First-principles data

Calculations on Sc₅PSe₄ (space group I4/m) (+1.6% axial strain in the [100] direction) with HSE06 yield a density of states N(E) averaged over approximately EF ± 0.2 eV of 0.292 states/eV per atom.